{"compound": "trigonal La2Pt6Zn", "space_group": "P-3m1", "system": "(0001) facet, 6.1 Å film", "method": "BEEF-vdW", "remark": "doubtful", "work function Φ [eV]": 4.83}
{"compound": "trigonal Rh2NiIn3", "space_group": "P-3m1", "system": "(10-10) facet, 7.8 Å film", "method": "HSE06", "calculated band gap E_g [eV]": 0.00}